formula & case & functional & remark & length of the new H-Si bond in the product [Å] \\
\hline
otherwise clean Si(001)-2×1 & reaction Ga(C2H5)2* → GaC2H5* + H* + C2H4(g) (β-hydride elimination; the group's β H atom goes to a surface Si atom that is three or more bonds from its site) at the two atoms of one dimer (Si-Ga(C2H5)2 and Si-H), 2.36 nm² cell & r2SCAN+rVV10 & the surface rearranged as it relaxed & 1.49 \\
amorphous SiO2 with 4.1 OH per nm² & reaction C6H4N3* + H2 → benzotriazole + H* at a full inhibitor layer of benzotriazole (bound by benzotriazole + OH* → C6H4N3* + H2O; 2.1 per nm²), 1.45 nm² cell & r2SCAN+rVV10 & one patch of a glass that a learned potential made; the slab has a lower form & 1.46 \\
otherwise clean Si(001)-2×1 & reaction SiH2* → SiH* + H* (decomposition of an adsorbed fragment; the group's H moves to a surface Si atom that is two bonds from its site) bridging the two atoms of one dimer (Si and Ge), 2.36 nm² cell & r2SCAN+rVV10 & the path was followed in a higher electronic state & 1.49 \\
Si(001)-(2×1), otherwise clean, 1 subsurface C atom under the site & reaction SiH2* → SiH* + H* (decomposition of an adsorbed fragment; the group's H moves to a surface Si atom that is bonded to its site) bridging neighbouring atoms of two dimers in one row (Si and Si), lateral cell area of 2.36 nm² & r2SCAN+rVV10 & a state with two lone dangling bonds may have a lower, spin-polarized form & 1.49 \\